DFT results

Cd4Te2SeS (I-42m), selenium vacancy (V_Se), in the growth that favours it most / r2SCAN+rVV10 with HSE06 band edges (remark: further charges may be stable) / defect formation energy at mid-gap: 1.05 eV